Calculated properties

At the r²SCAN+rVV10 level, C8H10Mn3N8O10 (space group P21/c) shows a N 2p PDOS per atom integrated over occupied states of 3.4, a VBM-referenced center of mass of the occupied N 2p partial DOS of -5.86 eV, a H 1s PDOS per atom integrated over occupied states of 0.4 and a VBM-referenced center of mass of the occupied H 1s partial DOS of -8.36 eV.
At the DFT (r2SCAN) level, ZnLa$_6$Ge$_2$ (space group Immm) shows a Ge 4s PDOS per atom integrated over occupied states of 1.3, a band center ε_4s − E$_F$ of occupied Ge states of -8.05 eV, a Ge 4p PDOS per atom integrated over occupied states of 2.9 and a band center ε_4p − E$_F$ of occupied Ge states of -2.00 eV.